[DFT (PBEsol)] interstitial fluorine impurity at the (113) twin interface in C54 TiSi2, solute loading 1.4 atoms nm⁻², a the shortest axis, c the longest (remark: not checked against measurements): segregation energy from the same sort of site in bulk TiSi2 (negative if bound) at the most stable site = -2.32 eV